Calculated properties

Calculations on SrMg4O5 (space group C2/m) (+4.5% biaxial strain in the (001) plane, other dimensions held) with PET-OMat-S (machine-learned potential) yield an energy relative to the unstrained cell of 36.66 meV/atom and a mean in-plane stress, positive in tension of 9.968 GPa.

With r2SCAN+D3(BJ), we obtain for CdI2-type NiO2 (uniaxial strain ε = +0.8% along [1-100]) an energy relative to the unstrained cell of 0.677 meV/atom and a uniaxial stress, positive in tension of 2.830 GPa.

With HSE06, we obtain for tetragonal Co4Ni4N (space group I4/mmm) (uniaxial strain ε = +2.4% along [001]) (remark: doubtful) an energy relative to the unstrained cell of 3.901 meV/atom and a uniaxial stress, positive in tension of 4.852 GPa.

Calculations on monoclinic ZnAl2SnN4 (space group Pm) (under biaxial strain of +1% in the (001) plane) with LDA yield an energy relative to the unstrained cell of 2.556 meV/atom and a mean in-plane stress, positive in tension of 3.471 GPa.

With r2SCAN, we obtain for trigonal Mg6SeS2Te3 (space group P31m) (+1% equibiaxial strain in (0001), other strain components zero) an energy relative to the unstrained cell of 1.763 meV/atom and a mean in-plane stress, positive in tension of 1.001 GPa.

Calculations on orthorhombic KAlO2 (under biaxial strain of -0.8% in the (001) plane) with LDA yield an energy relative to the unstrained cell of 0.535 meV/atom and a mean in-plane stress, positive in tension of -0.834 GPa.

With MACE-MPA-0 (machine-learned potential), we obtain for scheelite-type CaWO4 (uniaxial strain ε = +3% along [001]) an energy relative to the unstrained cell of 3.321 meV/atom and a uniaxial stress, positive in tension of 2.632 GPa.

Calculations on tetragonal PdNiSn4 (space group P4/mmm) (+2.25% [001] uniaxial strain, lateral dimensions fixed) with SevenNet-l3i5 (machine-learned potential) yield an energy relative to the unstrained cell of 3.418 meV/atom and a uniaxial stress, positive in tension of 2.135 GPa.

Calculations on In5GaP4Sb2 (space group Cm) (+1.6% biaxial strain in the (001) plane, other dimensions held) with PBEsol yield an energy relative to the unstrained cell of 5.440 meV/atom and a mean in-plane stress, positive in tension of 1.970 GPa.

Calculations on HgZn3STe3 (space group R3m) (+1.5% biaxial strain in the (0001) plane) with PBEsol yield an energy relative to the unstrained cell of 3.185 meV/atom and a mean in-plane stress, positive in tension of 1.302 GPa.

Calculations on FeAl (space group Pm-3m) (+2% uniaxial strain along [110], other dimensions held) with SevenNet-l3i5 (machine-learned potential) yield an energy relative to the unstrained cell of 4.996 meV/atom and a uniaxial stress, positive in tension of 6.600 GPa.

With r2SCAN, we obtain for tetragonal ZrIr2Au (space group P4/mmm) (+2% [001] uniaxial strain, lateral dimensions fixed) (remark: doubtful) an energy relative to the unstrained cell of 7.238 meV/atom.

Calculations on rhombohedral Cd2Hg3S5 (space group R3m) (uniaxial strain ε = -2.4% along [1-100]) with PBEsol yield an energy relative to the unstrained cell of 2.131 meV/atom and a uniaxial stress, positive in tension of -1.060 GPa.

With MACE-MPA-0 (machine-learned potential), we obtain for IrAlO4 (space group I41md) (-2% uniaxial strain along [110]) an energy relative to the unstrained cell of 1.291 meV/atom and a uniaxial stress, positive in tension of -2.026 GPa.

With EAM (force field), we obtain for rhombohedral Pt3Cu4 (space group R3m) (under biaxial strain of +3% in the (10-10) plane) an energy relative to the unstrained cell of 13.59 meV/atom and a mean in-plane stress, positive in tension of 5.209 GPa.

Calculations on rhombohedral MnIn2SnO6 (space group R3) (under biaxial strain of +3% in the (10-10) plane) with PET-OMat-S (machine-learned potential) yield an energy relative to the unstrained cell of 14.49 meV/atom and a mean in-plane stress, positive in tension of 5.890 GPa.

Calculations on Ga2Al3O8 (space group C2/m) (-1% uniaxial strain along [100]) with MACE-MPA-0 (machine-learned potential) yield an energy relative to the unstrained cell of 0.509 meV/atom and a uniaxial stress, positive in tension of -1.604 GPa.

With r2SCAN+rVV10, we obtain for monoclinic Nb2SnReSe8 (space group Cm) (uniaxial strain ε = +2.25% along [010]) an energy relative to the unstrained cell of 3.606 meV/atom and a uniaxial stress, positive in tension of 2.251 GPa.

Calculations on tetragonal YSc2Pd3 (space group P4/mmm) (under biaxial strain of +1.6% in the (001) plane) with PET-MAD-S 1.6 (machine-learned potential) yield an energy relative to the unstrained cell of 4.382 meV/atom and a mean in-plane stress, positive in tension of 2.289 GPa.

Calculations on cubic Hg4STe3 (space group P-43m) (under biaxial strain of +0.75% in the (001) plane) with GAM yield an energy relative to the unstrained cell of 0.266 meV/atom and a mean in-plane stress, positive in tension of 0.216 GPa.

With r2SCAN, we obtain for trigonal CoPtPd2Si5 (space group P3m1) (uniaxial strain ε = +3% along [0001]) (remark: doubtful) an energy relative to the unstrained cell of 4.710 meV/atom.

With PBEsol, we obtain for orthorhombic Th4N2Bi2SO (space group C222) (under biaxial strain of +1.5% in the (100) plane) an energy relative to the unstrained cell of 4.980 meV/atom and a mean in-plane stress, positive in tension of 2.388 GPa.

Calculations on titanite-type CaGe2O5 (space group C2/c) (+3.6% [100]/[010] shear strain) with PET-MAD-S 1.6 (machine-learned potential) yield an energy relative to the unstrained cell of 2.665 meV/atom and a shear stress of 2.082 GPa.

With PBEsol, we obtain for rhombohedral In7NAs6 (space group R3m) (under biaxial strain of +0.8% in the (0001) plane) an energy relative to the unstrained cell of 1.109 meV/atom and a mean in-plane stress, positive in tension of 0.898 GPa.